Computed values

C5H10ErNO8 (P21) / r2SCAN meta-GGA / RI for light linearly polarised in the direction θ = 35° (from z), φ = 0° (from x): 1.607 / nb: 1.609 / RI for light linearly polarised in the direction θ = 55° (from z), φ = 180° (from x): 1.645
ordered ZnTe0.2Se0.8 (I-4m2) / r2SCAN meta-GGA (remark: signs depend on the cell's orientation) / piezoelectric strain constant d15: 0.7 pC/N / piezoelectric strain constant d31: 0.5 pC/N
Cu2MnSiTe4 (I-42m) / r2SCAN+rVV10 / Cu root mean square displacement (1D RMSD) at 298 K: 0.133 Å / Mn root mean square displacement (1D RMSD) at 298 K: 0.128 Å / Si root mean square displacement (1D RMSD) at 298 K: 0.103 Å / Te root mean square displacement (1D RMSD) at 298 K: 0.109 Å
ScP5 (scandium phosphide) (P21/m) / r2SCAN meta-GGA / average self-force constant of Sc: 112 N/m / average self-force constant of P: 204 N/m
Y2SiO4S (Pbcm) / r2SCAN meta-GGA / average self-force constant of Y: 189 N/m / average self-force constant of Si: 746 N/m / average self-force constant of O: 284 N/m / average self-force constant of S: 110 N/m
Ag2SnSiS4 (Pmn21) / r2SCAN meta-GGA (remark: signs depend on the cell's orientation) / ionic Pockels tensor component r51^ion: 3.83 pm/V / ionic Pockels tensor component r13^ion: 0.90 pm/V / ionic Pockels tensor component r42^ion: 0.88 pm/V / ionic Pockels tensor component r23^ion: 0.17 pm/V / ionic Pockels tensor component r33^ion: 1.61 pm/V
MgCd2ZnTe4 (I-4), electrons / r2SCAN with spin–orbit coupling / thermopower at 300 K for a doping level of 1e+18 cm⁻³: -236 uV/K / thermopower at 300 K for a doping level of 1e+19 cm⁻³: -84 uV/K / thermopower at 300 K for a doping level of 1e+20 cm⁻³: -25 uV/K
CaZn3F8 (calcium zinc fluoride) (Cm) / r2SCAN meta-GGA / electron Fröhlich parameter αe: 3.90 / electron polaron binding energy: 200 meV / polaronic electron mass: 1.3 m_e / averaged LO-phonon energy ELO: 48 meV
ClErH2O2 (P21/m), hole carriers / r2SCAN with spin–orbit coupling / thermopower at 600 K for a doping level of 1e+18 cm⁻³: 684 uV/K / thermopower at 600 K for a doping level of 1e+19 cm⁻³: 486 uV/K / thermopower at 600 K for a doping level of 1e+20 cm⁻³: 292 uV/K / thermopower at 600 K for a doping level of 1e+21 cm⁻³: 129 uV/K
CaSn2F6 (calcium tin fluoride) (C2/c) / r2SCAN meta-GGA / u_rms(Ca) along a at 298 K: 0.113 Å / r.m.s. amplitude of vibration of calcium parallel to the b axis at 298 K: 0.129 Å / Ca c-axis RMS displacement at 298 K: 0.121 Å / u_rms(Sn) along a at 298 K: 0.117 Å / r.m.s. amplitude of vibration of tin parallel to the b axis at 298 K: 0.132 Å / Sn c-axis RMS displacement at 298 K: 0.132 Å
mercury indium selenide (I-4) / r2SCAN+rVV10 and r2SCAN (remark: signs depend on the cell's orientation) / piezoelectric strain constant d14: 13.2 pC/N / piezoelectric strain constant d15: -2.3 pC/N / piezoelectric strain constant d31: -1.4 pC/N / piezoelectric strain constant d36: 14.6 pC/N
InCrSe3 (indium chromium selenide) (Pnma) / r2SCAN+rVV10 / largest phonon frequency in the Brillouin zone: 280 cm^-1 / highest Γ-point LO phonon wavenumber: 279 cm^-1 / average phonon frequency ⟨ω⟩: 159 cm^-1 / equivalent Debye temperature for the first phonon frequency moment: 305 K / largest phonon DOS gap: 30 cm^-1 / ZPE: 29.6 meV/atom